DFT (PBE) run on NiPt (No. 166), at the lattice parameters of PtCu finished: magnetization M = 0.5 μ_B/atom; vs experiment: unstrained NiPt (disordered, Fm-3m): saturation moment per atom = 0.25 μB (disordered, vibrating sample magnetometer)
PBE+D3(BJ) run on Hf3PtS3Se5 (No. 156) finished: computed lowest direct bandgap = 0.961 eV